initially bare TiN(100), with N replaced by O at 2.8 per nm², recoil ejection of TiO2 from the surface, kick along the outward normal to the group TiO2 as a whole with ligands that it shared with its neighbours, which has 3 Ti-N and 8 O-Ti bonds to the surface and whose Ti lies 0.22 Å below the highest atom, 0.71 nm² cell at 0 K, one trajectory after a recoil of 16.18 eV | r2SCAN molecular dynamics | force pulling the TiO2 back (at 90.34 fs): 1.54 eV/Å | force pulling the TiO2 back (at 116.22 fs): 0.88 eV/Å | force pulling the TiO2 back (at 145.8 fs): 0.36 eV/Å | force pulling the TiO2 back (at 181.32 fs): 0.29 eV/Å